Bi3InTe6 (Cmc21, no. 36), (010)-oriented surface, t_film = 7.6 Å by DFT-HSE06 => calculated direct band gap 1.361 eV
Ba2Se4Ti (I4/mmm, no. 139), (100)-oriented surface, t_film = 7.4 Å by DFT-r2SCAN (remark: doubtful: the gap is so narrow that the bands may be crossed or inverted) => calculated direct band gap 0.406 eV
paratellurite (tellurium(IV) oxide), chromium atom occupying a tellurium lattice site (Cr_{Te}), 1 out of 8 by DFT-r2SCAN (remark: doubtful: the cell isn't fully relaxed) => M_tot per cell 2 μ_B, largest single-site spin moment (m_max) 1.581 μ_B
CoPt2Ni, (100) film, about 9 Å thick ({110} on the underlying tetragonal axes), with Sn for the outermost Pt by HISS => magnetic moment 0.85 Bohr magnetons per atom
ordered Si0.5Ge0.4Sn0.1 (Cm, no. 8) by DFT-PBEsol => calculated gap between the highest occupied and lowest unoccupied levels 0.186 eV, calculated largest spacing between adjacent energy levels near the Fermi level 0.264 eV
SiTi2 (P31m, no. 157), neutral titanium monovacancy (V_{Ti}) (11-fold site), cell size N_atoms = 27 by DFT (LDA) => electronic DOS in a window of about ±0.4 eV centered on the Fermi energy 0.912 states/eV per atom
CrRh7 (Fm-3m, no. 225), neutral rhodium on the chromium site (Rh_{Cr}), 32-atom supercell, Rh-rich conditions by SevenNet-l3i5 (machine-learned potential) => ΔEf 0.08 eV
AlInO3, slab model of the (100) surface, slab thickness of about 10 Å, surface indexed in the ordered cell by DFT-r2SCAN => electron affinity χ 4.69 eV
B2 CoGa, arsenic atom occupying a cobalt lattice site (As_{Co}), 1 out of 16 by DFT-r2SCAN => a-axis lattice constant 2.890 Å, mean distance between the dopant and its 8 nearest neighbours 2.657 Å
HfTe3Ti (P21/m, no. 11) by DFT-PBEsol => electronic DOS in a window of about ±0.4 eV centered on the Fermi energy 0.679 states/eV per atom
Ge7Mn2Y3 (Cmmm, no. 65) by optB88-vdW => electronic DOS in a window of about ±0.4 eV centered on the Fermi energy 0.589 states/eV per atom
AgZnPO4 (I-4), (100) surface, 5.1 Å film by DFT-HSE06 => calculated electronic band gap 3.92 eV